Calculated properties

r2SCAN+DMFT at 600 K with a fixed double counting gives Y4Mn3Ga4Al (space group R3m) (double counting: fixed, kelvin: 600) a magnetic-ion share of the DMFT DOS at the gap edge where that share is smaller (0 if gapless or if a wide band sets the gap) of 0.00 %.
r2SCAN+U predicts that BaFe2O4 (space group R-3m) has a largest atom-resolved magnetic moment of 3.97 μ_B, a magnetisation μ0M of 0.27 T and an E(lowest non-FM order) − E(FM) of -251 meV per magnetic atom. As measured, BaFe2O4 (Cmc21) has an ordered moment of 4.58 μB (for Fe).
r2SCAN+rVV10 gives Ta3Te5 (space group P21/m) a volume per atom of 25.7 A^3/atom.
DFT (r2SCAN) gives MnAl2 (space group I4/mmm) a density of 4.27 g/cc and an E_coh per atom of 3.69 eV/atom.